DFT results

MgMn2Au8 [C2/m]; r²SCAN; product of resistivity and electron mean free path along the least favourable axis 21.5 ×10⁻¹⁶ Ω m²
C14H6CrO6S [No. 2]; r²SCAN+rVV10; formation energy -0.33 eV per atom
Bi2 Ca1 In5 [No. 55]; r²SCAN+rVV10; reflectance at 450 nm 74 %; reflectance at 550 nm 74 %; reflectance at 633 nm 76 %; reflectance at 650 nm 76 %
FeRhP6 [C2/m]; r²SCAN; volume per atom 15.4 Å³ per atom
Ca2 Ni1 Si1 [No. 160]; r²SCAN+rVV10; imaginary dielectric function ε_2 (interband only) at 3 eV 4.0; imaginary dielectric function ε_2 (interband only) at 5 eV 3.7
KVO2(SeO4)·3H2O [No. 4]; r²SCAN; energy spacing of the two uppermost valence bands 0.00 eV
Sc3 Zn11 [No. 71]; r²SCAN; position of the reflectivity dip 400 nm; dip reflectivity R_dip 44 %
Mg3 Pd4 Sn1 [No. 139]; r²SCAN; bulk modulus K 113 GPa